DFT results

non-crystalline In–Ga–Zn oxide with [In]:[Ga]:[Zn] = 5:1:6, Zn atom (bonded to 3 O; to 4 O without the defect; 1.63 Å from the defect) at an O vacancy (charge 0; the missing O was bonded to 1 In, 1 Ga and 2 Zn; nearest metals Ga at 1.4 Å, Zn at 1.6 Å, Zn at 1.7 Å, In at 2.7 Å and Zn at 3.3 Å) | DFT (r2SCAN) (remark: such values missed their lab check; a learned potential made the glass) | electric quadrupole interaction constant C_Q(⁶⁷Zn) 17.6 MHz | quadrupolar asymmetry parameter η_Q 0.49
β-Si3N4(0001) with 6.0 OH/nm² and 6.0 NH/nm², band of the O-H stretch of hydrogen-bonded OH bonded to Si (4 modes per cell) at the reacting site before the step O-H* + Hf(NMe2)4 → O-Hf(NMe2)3* + HNMe2, 1.5 nm² surface cell | DFT-PBEsol (remark: not checked against measurements) | infrared band strength per cell for out-of-plane polarisation 59 km/mol
non-crystalline CaMgSi2O6, reaction Ca-O + HF → Ca-F + H-O of one molecule with one Ca-O bond, one 2.36 Å bond picked as representative, attacked Ca with 6 O and leaving O with 1 Si + 1 Mg + 1 Ca at 104°/129° to the bond | rev-vdW-DF2 on r2SCAN+rVV10 geometries (remark: the same calculation in r2SCAN+rVV10 missed its lab check on reaction energies; a learned potential made the glass; other bonds change too; the search is unsure in glasses with a metal; the attacked bond doesn't fully break) | Δ_rE relative to the infinitely separated molecule and glass, negative if exoergic -0.07 eV
free-standing (10-10) film of hexagonal La2O3, space group P-3m1, 4 cation layers thick, indexed with a = 3.9 Å, b = 3.9 Å, c = 6.1 Å, (2×1) slab, each surface with 5 adsorbed H2O per 48 Å² | PBEsol on r2SCAN+rVV10 geometries (remark: not checked against measurements; sensitive to the arrangement of H) | magnitude of the vacuum-level step across the film 0.00 eV
surface decomposition of CHOH* to COH* + H* on the Al termination of NiAl(100) | optB88-vdW//rev-vdW-DF2 (remark: the same calculation in rev-vdW-DF2 missed its lab check) | E_a from the adsorbed reactant 1.41 eV
reaction N2H4* → 2 NH2* on Ru(0001) precovered with 1.9 chd per nm², 1.59 nm² cell, chd: 1,3-cyclohexadiene | rev-vdW-DF2 (remark: this method missed its lab check on clean surfaces' barriers) | E_a from the adsorbed reactant 0.26 eV | reverse reaction barrier with respect to separately adsorbed products 2.18 eV
indium gallium oxide (amorphous, 1 In per 1 Ga), O atom (bonded to 1 In and 2 Ga; 3.81 Å from the defect) at an O vacancy (charge +2; the missing O was bonded to 3 In and 1 Ga; nearest metals In at 2.0 Å, In at 2.1 Å, Ga at 2.3 Å, In at 2.5 Å and Ga at 3.3 Å) | LAK on r2SCAN geometries (remark: such values missed their lab check; a learned potential made the glass) | ¹⁷O quadrupolar coupling constant C_Q 4.40 MHz
GaP, pair made of a Te-on-P substitution and an interstitial H atom (Te(P)–H(i)), charge +1, spin 1/2, about Cs symmetry, nucleus: Ga with 3 P at 2.32 to 2.36 Å, 1 H at 2.61 Å and 1 Te at 2.66 Å, 3.69 Å from the atom with the most spin | hybrid DFT (HSE06) (remark: this charge is never the stable one; the isotropic part lacks core polarization) | A_iso(⁶⁹Ga) 324 MHz | axial hyperfine coupling constant b of ⁶⁹Ga (with A∥ = a + 2b) 11.2 MHz